DFT results

We ran PBEsol on Y3Sc2AlPN5 [P1] (close pair) and found that its theoretical gap between filled and empty levels is 0.000 eV.
We ran rev-vdW-DF2 on Bi substituting for Mo (next to 5 S and 1 Te) in W2Mo2S7Te [Pm] (1 in 4) and found that its theoretical gap between filled and empty levels is 0.000 eV.
When a neutral W vacancy (next to 3 S and 3 Se) in W3MoS6Se2 [P-6m2] (36-atom cell) is calculated with HSE06, the theoretical gap between filled and empty levels is 0.000 eV.
When PtPdTe2Se2 [#7] is calculated with HSE06, the theoretical gap between filled and empty levels is 0.000 eV.